First-principles data

Within DFT (r2SCAN), V_Ac^{×} in AcOH (space group #166) (24-atom supercell, elemental reference states) is found to have a formation energy of 12.60 eV.

Within SevenNet-l3i5 (machine-learned potential), V_Pd^{×} in HfPd2P2 (space group #164) (30-atom supercell, elemental reference states) is found to have a formation energy of 0.85 eV.

V_Ca^{×} (site 2 of 2) in Ca2AgO6I (space group #146) (calculated in a cell of 30 atoms) was studied in DFT (PBEsol), where its mean outward shift of the defect site's first shell of neighbours equals 0.133 Å and its largest shift of a host atom equals 0.966 Å.

Within MS1, V_Te^{×} (site 7 of 9) in a sheet of Bi3InSb2Te9 (30-atom supercell, elemental reference states) (remark: doubtful: it includes the strain energy of another functional's geometry) is found to have a formation energy of 1.27 eV.

V_S^{×} in Hg4SSe2Te (space group #121) (32-atom supercell, elemental reference states) was studied in r2SCAN+D4, where its formation energy equals 2.02 eV.

Within SOGGA, SrNiO3 (space group #186) is found to have an electron effective mass of 1.63 m_e.

Co2Ni3Cu2 (space group #107) was studied in r2SCAN+rVV10, where its density of states within about 0.4 eV of the Fermi level equals 0.784 states/eV per atom, its spin polarisation near the Fermi level equals -62.76 % and its largest spin moment on one atom equals 1.982 μB.

Within PBEsol+DMFT, Li_i^{×} in double perovskite Ba2MoNiO6 (calculated in a cell of 40 atoms) (remark: not the ground state) is found to have a largest lasting moment of a d shell in the paramagnet of 1.868 μB and a largest instantaneous moment of a d shell of 1.914 μB.

Within DFT (PBEsol), a (100)-oriented SrInAlTe4 surface (space group #125) (film 12.4 angstroms in thickness) is found to have an ionization potential of 5.47 eV.

Rh substituting for Cd in chalcopyrite CdSiAs2 (space group I-42d) (1 in 8) was studied in hybrid DFT (HSE06) (remark: doubtful), where its calculated widest gap near the Fermi level equals 0.293 eV. In the lab, CdSiAs2 (chalcopyrite, I-42d) shows a band gap of 1.52 eV (300 K, direct, undoped).

Within r2SCANh, Ge_Pb (next to 3 S and 3 Te) in Pb7S2Te5 (space group #2) (1 of 14 replaced) (remark: doubtful: the cells may differ in a second way, such as a distortion that only some of them made, so their differences needn't come from the stated change) is found to have a calculated widest gap near the Fermi level of 1.406 eV and a calculated gap between filled and empty levels of 1.406 eV.

Within PET-OMat-S (machine-learned potential), S substituting for N in YTiNO2 (space group I212121) (1 in 8) is found to have a substitution energy of 1.22 eV.

Within DFT (PBEsol), a (110)-oriented LaRhGe surface (space group #109) (film 4.6 angstroms in thickness) is found to have a density of states within about 0.2 eV of the Fermi level of 0.905 states/eV per atom.

SrMg2Sn4 (space group #2) was studied in AM05, where its density of states within about 0.4 eV of the Fermi level equals 0.401 states/eV per atom.

Within DFT (r2SCAN), Ga_B (site 1 of 3) in NbVMo2B4 (space group #38) (1 of 12 replaced) is found to have a density of states within about 0.4 eV of the Fermi level of 0.419 states/eV per atom.

Within DFT (r2SCAN), a neutral Kr interstitial in Fr2LiInCl6 (space group Fm-3m) (40-atom cell, from the pure elements) is found to have a formation energy of 2.82 eV.

Fe_Sc in Sc2C (space group #164) (1 of 18 replaced) was studied in DFT (r2SCAN) (remark: doubtful: the cells may be in different spin or electronic states, so their differences needn't come from the stated change), where its substitution energy equals 1.39 eV.

Within DFT (r2SCAN), Ta5Mn4Fe (space group #123) is found to have a lattice constant a of 3.049 Å, a lattice constant c of 15.21 Å, a density of 13.86 g/cm³, a mean distance to the nearest neighbour of 2.634 Å and a shortest distance between two atoms of 2.629 Å.

Na2RaSnSe4 (space group #121) was studied in DFT (PBEsol), where its electron effective mass equals 0.22 m_e.

Hg_In in Y4Zn3In (space group #166) (1 of 4 replaced) was studied in BEEF-vdW, where its density of states within about 0.4 eV of the Fermi level equals 0.851 states/eV per atom.

P_Se (site 4 of 4) in HfZr2TaSe8 (space group #12) (1 of 16 replaced) was studied in mBEEF, where its density of states within about 0.4 eV of the Fermi level equals 0.306 states/eV per atom.

Within DFT (r2SCAN), CrGaB2O6 (space group #148) is found to have a lattice constant a of 4.584 Å and a lattice constant c of 14.25 Å.

Within vdW-DF-cx, V_S^{×} in a sheet of WSTe (36-atom supercell, elemental reference states) (remark: doubtful: it includes the strain energy of another functional's geometry) is found to have a formation energy of 3.44 eV.

Within r2SCAN+D3(BJ), As substituting for Te (site 2 of 3) in Zr2Ti2Se5Te3 (space group P1) (1 in 9) (remark: doubtful: it includes the strain energy of another functional's geometry) is found to have a substitution energy of 0.94 eV.